Compound; Symmetry; System; Functional; Remark; Result; measured
B2 NiAl(110) surface; Pm-3m; 18.4 Å film; GGA-PBE; -; surface energy 1.6 J/m²; -
K2NiF4-type Ba2PbO4(001) surface; -; 19.9 Å film; DFT-LDA; doubtful: it includes the strain energy of another functional's geometry; surface energy 0.8 J/m²; -
Fe3Pt6Ni2Ag; C2/m; -; MACE-MPA-0 (machine-learned potential); -; bulk modulus 212 GPa; -
bct C(101) surface; I4/mmm; 6.5 Å film, hydrogen-capped; HSE; -; calculated band gap 3.0 eV; bulk C (phase not stated): band gap = 5.33 eV (insulating carbon (diamond))
ordered NaAgSe0.5Te0.25S0.25; I4mm; -; PET-OMAD-S (machine-learned potential); -; bulk modulus 37 GPa; -
BeTeO4; I-4; -; HSE; -; "calculated widest gap near the Fermi level 4.643 eV; calculated gap between filled and empty levels 4.643 eV"; -
YGa2; P6/mmm; tin on the gallium site (Sn_Ga), 6.25% Sn; GGA-PBE; -; "lattice constant a 4.263 Å; lattice constant c 4.115 Å; mean distance from the doped site to its 3 nearest neighbours 2.584 Å; change in volume per atom 1.495 %"; -
rocksalt LaTe(001) surface; -; 9.7 Å film; PBE+SOC; -; work function 2.7 eV; -
Bi2SeS2; Pm; atomically thin sheet, 2 layers; PBE+D3(BJ); -; cleavage energy 0.4 J/m²; -
Ge3N4; I-43d; neutral N interstitial, 28-atom cell; GGA-PBEsol; -; largest shift of a host atom 0.478 Å; -
Ge3Si3N8; P31c; neutral Si vacancy, 28-atom cell; GGA-PBEsol; -; net spin moment of the cell 4 μB; -
GeAsSe; -; neutral Ge vacancy (site 2 of 2) in a sheet, 24-atom cell; PBE+D3(BJ); -; ionization potential 5.1 eV; -
VNbSe4; P-6m2; neutral niobium vacancy defect (Va_Nb), 24-atom cell, from the pure elements; PBE+D3(BJ); -; formation energy 4.4 eV; -
rosiaite-type CaSb2O6(11-20) surface; -; 7.9 Å film; PBE+D4; doubtful: it includes the strain energy of another functional's geometry; surface energy 1.5 J/m²; -
IrCo6(100) surface; C2/m; 8.2 Å film; MACE-MPA-0 (machine-learned potential); -; surface energy 2.3 J/m²; -
GeSi2N4; P21/m; (010) surface, 7.4 Å film; CHGNet 0.3.0 (machine-learned potential); -; surface energy 1.9 J/m²; -
In3GaScAlN6; Cm; -; AM05; -; formation energy -0.6 eV per atom; -
La2Co3(110) surface; Cmce; 6.4 Å film; GGA-PBEsol; -; surface energy 1.4 J/m²; -
Mg6GaSb; Pmm2; tin on the antimony site (Sn_Sb), 1 in 4; PET-OMat-S (machine-learned potential); -; substitution energy -0.1 eV; -
Mg2CdCl6; P-31m; -; vdW-DF-C09; doubtful; hole mass (harmonic mean over directions) 1.808 m_e; -
ThGeO4; I41/a; (001) surface, 5.7 Å film; DFT-LDA; -; ionization potential 6.9 eV; -
Ge3SSeTe; Cm; bismuth on the germanium site (Bi_Ge) (next to 3 Se and 3 Te), under -1.5% of biaxial strain in the (11-20) plane, 1 in 12; r²SCAN; doubtful: it includes the strain energy of another functional's geometry; substitution energy 0.7 eV; -
ordered In0.5Ga0.5Bi; -; (001)-oriented film, about 15 Å thick, with As for the outermost Bi; GGA-PBE; -; work function 5.0 eV; -
Cs2IBr; P4/mmm; -; r²SCAN; -; "shear modulus (Hill average) 4.80 GPa; Young's modulus (Hill average) 12.49 GPa; Poisson's ratio (Hill average) 0.301; longitudinal speed of sound in a polycrystal 2.165 km/s; transverse speed of sound in a polycrystal 1.155 km/s; elastic Debye temperature 101.3 K"; -
CoAg2Cu; C2/m; -; PW91; -; net magnetic moment 0.4 μB per atom; -
ordered ZrSTe0.75Se0.25; -; atomically thin sheet; GGA-PBEsol; doubtful: the k-mesh, or the interpolation on it, may be too coarse; "lattice constant a 3.699 Å; lattice constant b 6.429 Å; height between the outermost atoms 3.333 Å"; -
ordered PdSn0.5Ge0.5(100) surface; Pmn2_1; 3.6 Å film; DFT-LDA; -; "mean distance to the nearest neighbour 2.471 Å; distance between the film's outermost nuclei 3.007 Å; shortest distance between two atoms 2.414 Å"; -
ordered W0.5Mo0.5N; P3m1; neutral tungsten vacancy defect (Vac_W) (site 1 of 2), 32-atom cell; GGA-PBE; -; density of states within about 0.4 eV of the Fermi level 0.357 states/eV per atom; -
Sc2CuGeN4(11-20) surface; P-6m2; 5.1 Å film; PET-OMAD-S (machine-learned potential); -; surface energy 1.2 J/m²; -
ScGe2SbTe5; P3m1; titanium on the scandium site (Ti_Sc), 1 in 4; DFT-LDA; -; "net spin moment of the cell 0.997 μB; largest spin moment on one atom 0.614 μB"; -
BaPbTiSnO6; Imm2; -; MACE-MPA-0 (machine-learned potential); -; formation energy -2.4 eV per atom; -
Hf3TaW2N6; P-6; -; SevenNet-0 (machine-learned potential); -; bulk modulus 232 GPa; -